With DFT (PBEsol), we obtain for Br3CsRb2 (P-3m1) a bulk modulus of 13 GPa.

With MACE-MPA-0 (machine-learned potential), we obtain for Pb3Se2Te (P2_1/m) an enthalpy of formation of -0.52 eV atom⁻¹.

Calculations on HSnTi3 (Pm-3m) with HSE06 hybrid DFT yield an enthalpy of formation of -0.46 eV atom⁻¹.

With MACE-MPA-0+D3(BJ) (machine-learned potential), we obtain for Cd2Zn3S4Se (I-4m2) (remark: without LO-TO splitting) a highest-frequency Γ mode without LO–TO splitting of 310 cm⁻¹.

Calculations on Co2Fe3Pt (Cmmm) with PBEsol+DMFT yield a max. long-lived d moment (PM state) of 2.066 Bohr magnetons and a largest equal-time local magnetic moment of any d shell of 2.510 Bohr magnetons.

Calculations on Ba3Lu2O6 (I4/mmm) with DFT (PBEsol) yield an electron effective mass of 1.14 mₑ.

With DFT (PBEsol), we obtain for AuBiO2 (C2/m) an electron effective mass of 0.27 mₑ.

With DFT (PBEsol), we obtain for Na2CdGeTe2Se2 (C2) (on the lattice of Ag2CdGeTe2Se2) a theoretical smallest valence-to-conduction band gap at the same k-point of 0.770 eV.